crystal; space group; case; method; remark; result
Cs2AgAuS2; Pmma; -; PBEsol; -; relative energy taking the P-6m2 atomic ordering with 0% unlike-species pairs as zero 4.320 meV per atom
PdSi; P63/mmc, No. 194; at p = 3 GPa; OFR2; -; "DOS near E_F (about ±0.2 eV) 0.454 states/eV per atom; mean carrier speed at the Fermi energy 7.188 10⁵ m/s; enthalpy difference with respect to the Pnma structure 161.8 meV per atom"
Pb2AlNbO6; Fm-3m, No. 225; uniaxially strained by +2.4% along [110], zero transverse strain; GLLB-SC; -; hole effective mass (harmonic mean over directions) 0.520 m_e
WOCl4; I4, No. 79; -; optB88-vdW; -; "modulus of rigidity (Hill average) 11.60 GPa; VRH Young's modulus 28.54 GPa; c11 19.80 GPa; c12 10.75 GPa; c13 10.05 GPa"
PtRu; R-3m, No. 166; -; r2SCAN; -; "DOS near E_F (about ±0.2 eV) 1.363 states/eV per atom; mean carrier speed at the Fermi energy 4.484 10⁵ m/s; modulus of rigidity (Hill average) 152.0 GPa; VRH Young's modulus 391.2 GPa; c11 504.4 GPa; c12 232.0 GPa"
Sn3GeSi2; C222, No. 21; -; HSEsol; -; computed electronic band gap 0.7 eV
Hf2OCl5; I4/mmm, No. 139; ε_biax = -2% in the (001) plane; mBEEF; -; DOS near E_F (about ±0.2 eV) 0.303 states/eV per atom
CrInTe4; P2/m, No. 10; cell parameters taken from CrAuTe4; r2SCAN; -; magnetization M 0.0 μ_B/atom
RuNi6Cu5; Immm, No. 71; -; r2SCAN; -; "DOS near E_F (about ±0.4 eV) 0.868 states/eV per atom; spin polarisation near the Fermi level -39.64 %; largest local spin magnetic moment μ_spin 1.428 μB"
PbHfO3; Amm2, No. 38; -; r2SCAN; -; hole effective mass (harmonic mean over directions) 0.590 m_e
TiMoSe4; P2/m, No. 10; -; r2SCAN+rVV10; -; computed electronic band gap 0.0 eV
NaAgBaFeV2O8; P3m1, No. 156; ε_biax = -1% in the (0001) plane; HSE06; doubtful: a missing or small moment may come from starting with too little spin, or none; computed electronic band gap 2.9 eV
Pt2Ga2Sn; P-3m1; -; PET-OMat-S (machine-learned potential); -; lowest zone-center optical phonon frequency (negative if imaginary) 66.92 cm⁻¹
CClF3; Cmc21, No. 36; at p = 4 GPa; HSE06+D3; without LO-TO splitting; top zone-centre optical mode 1212 cm⁻¹
CoSnCl6; R-3; -; vdW-DF-cx; -; magnetization M 0.4 μ_B/atom
Hf3Ti3CoSeS; P-6; +1.6% biaxial strain in the (0001) plane, other dimensions held; r2SCAN; -; "mean nearest-neighbour distance 2.591 Å; minimum first-shell distance around Se 2.780 Å; longest Se–X distance (X = first-shell neighbor) 2.812 Å"